| Crystal | Case | Functional | Remark | Result |
|---|---|---|---|---|
| monoclinic-phase HfO2(-111) with no adsorbates | reaction MoF6 → MoF5* + F* (dissociative adsorption), 1.31 nm² cell | r2SCAN+rVV10 | - | change in the pre-reaction adsorption energy on including ZPE 0.05 eV |
| β-Si3N4(0001) with 6.0 NH2 and 6.0 NH per nm² | etch step (*N)2(*NH)Si(OCH3) + HCl(g) → (*N)2SiCl(OCH3)···*NH2 (HCl adding across the Si-N back bond (to *NH)), 1.50 nm² cell | r2SCAN+rVV10 | a proton is already shared or passed in the adsorbed state | ZPE(adsorbed reactant state) − ZPE(separated reactants) 0.14 eV |
| Si(111) covered by 1 ML Cl (one per top Si atom) | etch step (*Si)2SiCl2 + Cl2(g) → (*Si)SiCl3 + *SiCl (Cl2 breaking the Si-Si back bond; once the site has reacted with 1 Cl2), 1.15 nm² cell | r2SCAN+rVV10 | an adsorbed atom starts beneath the surface; includes the strain of a crowded layer | ZPE contribution to the adsorption energy of the unreacted adsorbed state 0.01 eV |
| amorphous Si2N2O with 1.7 NH2, 3.4 OH and 3.4 NH per nm² | etch step (*N)(*O)2SiF + HF(g) → (*N)(*O)SiF2 + *OH (HF breaking the Si-O back bond, with a neighbouring group of the surface as the proton's relay), at the Si that starts bonded to F at 1.59, O at 1.62, O at 1.62 and N at 1.70 Å, whose 1.62 Å bond breaks, 1.18 nm² cell | r2SCAN+rVV10 | one patch of a glass that a learned potential made; one site of one small amorphous model; the surface is metastable, as it has a lower form | ZPE(adsorbed reactant state) − ZPE(separated reactants) 0.06 eV |
| clean GaP(110) | etch step *GaBr2 + Br2(g) → *GaBr2-Br + Br (on 1 P), where Br is shared with Ga (Br2 splitting its Br-Br bond; once the site has reacted with 2 Br2), 1.25 nm² cell | r2SCAN+rVV10 | - | ZPE(adsorbed reactant state) − ZPE(separated reactants) 0.02 eV; ZPE correction to the reaction energy (separated reactants → product) 0.01 eV |